First-principles data

HfTa3SiGe (C2) was studied in SCAN, where its electronic DOS in a window of about ±0.4 eV centered on the Fermi energy equals 0.544 states/eV per atom.
In3Bi3S8 (R-3m) was studied in r²SCAN, where its electronic DOS in a window of about ±0.4 eV centered on the Fermi energy equals 0.230 states/eV per atom.
Within HSEsol, a 2D sheet of PbZnSeTe (P3m1) (2 monolayers) is found to have a theoretical Eg (direct) of 1.254 eV.
Within GGA-PBEsol, SrCa3O12 (C2) is found to have a volume per atom of 12.5 Å³ per atom.
The (110) surface of CoPdZn2 (P4/mmm) (6.2 Å film) was studied in GGA-PBEsol, where its surface energy equals 1.82 J m-2.
Within WC, Re substituting for Al in Ta2AlC MAX phase (P63/mmc) (1 in 8) is found to have an electronic DOS in a window of about ±0.4 eV centered on the Fermi energy of 0.388 states/eV per atom.
Within HSE03, a (11-20)-oriented Zr4SnC2Se surface (P-6m2) (8.5 Å thick film) (remark: doubtful: it includes the strain energy of another functional's geometry) is found to have a surface energy of 2.03 J m-2.
Within SevenNet-0 (machine-learned potential), a neutral Br vacancy in Ag3BrI2 (Cm) (30-atom cell, from the pure elements) is found to have an E_form of 2.46 eV.
a (001)-oriented AgIn4 surface (I4/m) (9.8 Å thick film) was studied in N12 (remark: doubtful: the cells may differ in a second way, such as a distortion that only some of them made, so their differences needn't come from the stated change), where its electronic DOS in a window of about ±0.2 eV centered on the Fermi energy equals 0.442 states/eV per atom.
Within r²SCAN, Na5AgAs2S8 (Pm) is found to have a median energy of optical transitions of 6.709 eV and a mixing enthalpy with respect to Pmn21 Ag3AsS4 and Pmn21 Na3AsS4 of 7.317 meV/atom.
RbNbI4Cl2 (P-1) was studied in GGA-PBEsol, where its crystal density equals 4.501 g cm⁻³, its average distance from each atom to its closest neighbor equals 2.687 Å, its a-axis lattice constant equals 6.214 Å, its b-axis lattice constant equals 6.922 Å, its unit-cell edge length c equals 7.069 Å and its average distance between each Cl atom and its closest neighbour equals 2.342 Å.
BaCaSnSb2 (C2) was studied in r²SCAN, where its electronic DOS in a window of about ±0.4 eV centered on the Fermi energy equals 0.371 states/eV per atom.
Within HLE17, MgHgPbSiP4 (I-4) is found to have an effective mass of electrons of 0.12 m₀.
Eu substituting for Sr (next to 4 Rh and 4 Si) in Sr2Rh2GeSi (P4mm) (1 in 8) was studied in r²SCAN, where its substitutional energy equals -0.17 eV.
Nb9Ni2Pt16 (Immm) (dopants close together) was studied in HSE (remark: doubtful: it includes the strain energy of another functional's geometry), where its E(pair) − E(isolated defects) equals 0.121 eV.
A neutral Ge antisite on the Sn site (site 2 of 2) in SnGe2Si2 (Imm2) (30-atom simulation cell) was studied in r²SCAN, where its average outward displacement of the defect's nearest neighbors equals -0.133 Å and its largest atomic shift in the host crystal equals 0.136 Å.
Within HSE, a neutral C-on-N antisite (next to 5 Nb and 1 Ta) in Ta2Nb4CN5 (C2/m) (36-atom cell) is found to have an electronic DOS in a window of about ±0.4 eV centered on the Fermi energy of 0.246 states/eV per atom.
Hg4SSe3 (Pmm2) was studied in HSE, where its theoretical gap between the highest occupied and lowest unoccupied levels equals 0.000 eV.
Within r²SCAN, a (110)-oriented Ti2TaSb surface (P4/mmm) (4.9 Å thick film) is found to have a theoretical band-gap energy of 0.00 eV.
a (100)-oriented LaSc2Al2 surface (P4/mbm) (12.8 Å thick film) was studied in r²SCAN, where its surface energy equals 1.42 J m-2.
Ga substituting for Si (3-fold site) in CeCoSi2 (Cmcm) (1 in 16) was studied in GGA-PBEsol (remark: doubtful: two programs disagree under PBEsol), where its electronic DOS in a window of about ±0.4 eV centered on the Fermi energy equals 1.437 states/eV per atom.
Mn incorporated on the Fe sublattice in FeCo3Ni (R3m) (1/7 substitution) was studied in GGA-PBEsol (remark: doubtful), where its electronic DOS in a window of about ±0.4 eV centered on the Fermi energy equals 1.220 states/eV per atom, its spin polarization around the Fermi energy equals -40.82 %, its total spin moment per cell equals 47.07 μB and its maximum atom-resolved spin moment equals 2.569 μB.
As incorporated on the Bi sublattice in In2PBi (I-42d) (1/8 substitution) was studied in AK13, where its theoretical gap between the highest occupied and lowest unoccupied levels equals 0.000 eV.
A neutral Hf vacancy (site 1 of 2) in CuInHf2O6 (R3) (40-atom cell, from the pure elements) was studied in rVV10 (remark: doubtful: a missing or small moment may come from starting with too little spin, or none), where its E_form equals 9.30 eV.